Calculated properties

Mn2Co4SiGe [P4/mmm] by r2SCAN (remark: doubtful: it includes the strain energy of another functional's geometry) => mixing energy relative to MnCo₂Si and MnCo₂Ge in the Fm3̄m structure 1.388 meV atom⁻¹